DFT results

compound  space group  case  functional  remark  result  lab value
NbWTe3S  -  two-dimensional crystal  DFT-PBE  doubtful  work function Φ 4.65 eV  -
NiFe  R-3m  (11-20) surface, 5.0 Å film  EAM (force field)  -  surface energy 1.85 J m-2  -
rhombohedral Cd4SeTe3  R3m  -  DFT-PBEsol  -  cell parameter a 4.524 Å; cell parameter along the c axis 44.25 Å  -
CaF2-type cobalt disilicide  -  -  DFT-PBEsol  -  enthalpy of formation -0.56 eV per atom  formation enthalpy -99 kJ/mol (298 K)